| crystal | space group | theory | result |
|---|---|---|---|
| Ba5Ir5Ga | Amm2 | r2SCAN meta-GGA | cell volume per atom 29.3 Å^3/atom |
| LiMnFeF6 | R3 | HSE06 hybrid DFT | formation energy -2.85 eV per atom |